| crystal | space group | system | functional | surface selenium vacancy formation energy [eV] |
|---|---|---|---|---|
| rhombohedral MgAl$_{2}$Se$_{4}$ | #166 | element: Se | r2SCAN+rVV10 | 4.37 |
| trigonal ordered In$_{0.5}$Ga$_{0.5}$HfSe$_{3}$ | #156 | element: Se | r2SCAN+rVV10 | 1.23 |
| monoclinic GaAl$_{5}$Se$_{6}$ | #12 | element: Se | r2SCAN+rVV10 | 3.52 |
| CaAl2Se4 | P-3m1 | element: Se | r2SCAN+rVV10 | 4.16 |
| trigonal MgGa$_{2}$Hf$_{2}$Se$_{8}$ | #164 | element: Se | r2SCAN+rVV10 | 4.00 |
| GaAl2Se3 | P-31m | element: Se | r2SCAN+rVV10 | 3.57 |
| Lu8Hf3Se18 | C2/m | - | r2SCAN+D4 | 4.33 |
| BaY2Hf4Se12 | P-31m | element: Se | r2SCAN+rVV10 | 4.18 |